First-principles data

[HISS] near-interface N_O in an a-Al2O3/a-In3GaZn2O8 stack, in the amorphous In3GaZn2O8, 2.4 Å away from interface 1 (remark: one site in one model; a metastable level in HSE06; the glass itself may hold the carrier; includes a wider rearrangement of the stack; the same calculation in HSE06 missed its lab check): defect level (+4/+3) above EV of a-In3GaZn2O8 = 2.62 eV, defect level (+2/+1) above EV of a-In3GaZn2O8 = 2.67 eV
[HSE06] O_i near the a-HfO2/a-In3GaZn2O8 interface, in amorphous HfO2, 5.1 Å away from interface 1, relaxed coordination 2 × Hf + 1 × O in charge state 0 and 3 × Hf in charge state -2 (remark: one site in one model; a metastable level; includes a wider rearrangement of the stack; this method missed its lab check): defect level (0/-1) above EV of a-In3GaZn2O8 = 1.36 eV, (0/-1) charge transition level below the CBM of amorphous In3GaZn2O8 = 0.91 eV, defect level (0/-1) above EV of a-HfO2 = 1.82 eV, (0/-1) charge transition level below the CBM of amorphous HfO2 = 3.73 eV, defect level (-1/-2) above EV of a-In3GaZn2O8 = 0.94 eV, (-1/-2) charge transition level below the CBM of amorphous In3GaZn2O8 = 1.33 eV